{"compound": "a-InGaZnO4", "system": "O atom (neighbours Ga at 1.85 Å (which has 4 O), In at 2.21 Å (5 O), In at 2.28 Å (5 O), Zn at 2.40 Å (5 O); 3.46 Å from the defect) at an O vacancy holding two H (charge +1; as one H on metal and a hydroxyl; the missing O was bonded to 1 In and 2 Ga; nearest metals Ga at 2.0 Å, Ga at 2.2 Å, In at 2.3 Å, Zn at 2.9 Å and Zn at 3.0 Å)", "method": "r²SCAN", "remark": "not checked against measurements; a learned potential made the glass; it may ionize in a larger cell; this form is never the stable one in HSE06", "¹⁷O isotropic hyperfine coupling constant [MHz]": -75.7, "smallest-magnitude principal value of the ¹⁷O hyperfine tensor [MHz]": -70.3, "principal ¹⁷O hyperfine coupling constant of intermediate magnitude [MHz]": -70.6, "principal ¹⁷O HFCC (largest in magnitude) [MHz]": -86.2}